Q: What does DFT-HSE06 give for a (100) slab of Co-Ni-Al compound Co2NiAl (space group I-4m2) (slab thickness = 3.6 Å)?
A: The calculated Eg is 0.00 eV.

Task: estimate the N12 result for a (100)-oriented film of lanthanum rhodium antimonide LaRhSb2 (approximately 13 Å thick, indexed in the unit cell of the ordered structure).
Answer: calculated Eg 0.00 eV

Task: estimate the DFT-HSE06 result for a (100) slab of magnesium lanthanum nitride MgLa2N2 (space group I4/mmm) (slab thickness = 9.3 Å).
Answer: calculated Eg 0.00 eV

Q: What does WC give for a (100) slab of Lu-Pb compound LuPb2 (space group I4/mmm) (slab thickness = 11.5 Å)?
A: The calculated Eg is 0.00 eV.